fluorite-type nickel disilicide, +2% (001) biaxial strain | GFN1-xTB (tight binding) | frequency of the lowest Γ-point optical mode (negative values denote imaginary frequencies) 152.5 cm^-1
Ga2SbTe4 (I4/m) | DFT-HSE06 | frequency of the lowest Γ-point optical mode (negative values denote imaginary frequencies) -108.7 cm^-1
Sr2Au intermetallic (Pnnm) | DFT-HSE06 | frequency of the lowest Γ-point optical mode (negative values denote imaginary frequencies) 34.19 cm^-1
HfZrSbP (R3m) | PET-OMat-S (machine-learned potential) | frequency of the lowest Γ-point optical mode (negative values denote imaginary frequencies) 127.1 cm^-1
zinc-blende beryllium selenide (F-43m), +2.4% biaxial strain parallel to (111), zero out-of-plane strain | DFT-PBEsol | frequency of the lowest Γ-point optical mode (negative values denote imaginary frequencies) 473.2 cm^-1
GaAl3BAs5 (R3m), -0.75% (0001) biaxial strain | PET-MAD-S 1.6 (machine-learned potential) | frequency of the lowest Γ-point optical mode (negative values denote imaginary frequencies) 51.65 cm^-1
cadmium mercury zinc telluride Cd2HgZnTe4 (P3m1), strained +6.75% in shear between [0001] and [11-20] | HISS | frequency of the lowest Γ-point optical mode (negative values denote imaginary frequencies) 23.10 cm^-1
strontium telluride (P63/mmc), under 6 GPa | optB88-vdW | frequency of the lowest Γ-point optical mode (negative values denote imaginary frequencies) 102.0 cm^-1
YZr2Al intermetallic (P4/mmm), constrained to the ScZr2Al lattice | DFT-PBEsol | frequency of the lowest Γ-point optical mode (negative values denote imaginary frequencies) 161.4 cm^-1
MnGa2Al6 intermetallic (P-62m) | DFT-PBEsol | frequency of the lowest Γ-point optical mode (negative values denote imaginary frequencies) 82.63 cm^-1
Ga2Al4PNAs4 (Cm), +4.5% shear strain between [001] and [010] | PET-MAD-S 1.6 (machine-learned potential) | frequency of the lowest Γ-point optical mode (negative values denote imaginary frequencies) 82.71 cm^-1
ordered CaTe0.2Se0.8 (Immm) | DFT-r2SCAN | frequency of the lowest Γ-point optical mode (negative values denote imaginary frequencies) 70.00 cm^-1 | average electronic part of the relative permittivity 5.267 | polarization-averaged long-wavelength refractive index 2.295
Mg2AlNbO6 (R3) | DFT-PBEsol | frequency of the lowest Γ-point optical mode (negative values denote imaginary frequencies) 208.0 cm^-1 | average electronic part of the relative permittivity 4.276 | polarization-averaged long-wavelength refractive index 2.068 | extraordinary minus ordinary refractive index -0.008
Hf2SiO (P63/mmc), +1.5% biaxial strain parallel to (0001), zero out-of-plane strain | DFT-PBEsol | frequency of the lowest Γ-point optical mode (negative values denote imaginary frequencies) 57.54 cm^-1
La4Mg3Ga intermetallic (R-3m), +3% axial strain along [1-100] at fixed cross-section | DFT-PBEsol | frequency of the lowest Γ-point optical mode (negative values denote imaginary frequencies) 60.24 cm^-1
AlB2N2P (I-4m2) | DFT-r2SCAN | frequency of the lowest Γ-point optical mode (negative values denote imaginary frequencies) 283.3 cm^-1 | average lattice thermal conductivity at 300 K 42.37 W/m-K | κ_L (⊥ c, 300 K) 49.73 W/m-K | lattice thermal conductivity (κ_xx + κ_yy + κ_zz)/3 at 300 K with one isotope per element 43.54 W/m-K